Calculations on Co1 Hf2 Pt1 [P21/m] with PBEsol+DMFT yield a largest lasting magnetic moment of any d shell in the paramagnetic regime of 0.131 μB, a maximum short-time (τ = 0) d-shell moment of 1.417 μB and a mass enhancement factor of 1.118.

With PBEsol+DMFT, we obtain for Al3 Ru2 [I4/mmm] a largest lasting magnetic moment of any d shell in the paramagnetic regime of 0.045 μB, a maximum short-time (τ = 0) d-shell moment of 1.364 μB and a mass enhancement factor of 1.079.

With PBEsol+DMFT, we obtain for SrNi2Ge [R-3m] a largest lasting magnetic moment of any d shell in the paramagnetic regime of 0.064 μB, a maximum short-time (τ = 0) d-shell moment of 0.943 μB and a mass enhancement factor of 1.255.

With PBEsol+DMFT, we obtain for chromium monophosphide (CrP) [P63/mmc] a largest lasting magnetic moment of any d shell in the paramagnetic regime of 0.260 μB, a maximum short-time (τ = 0) d-shell moment of 1.897 μB and a mass enhancement factor of 1.332.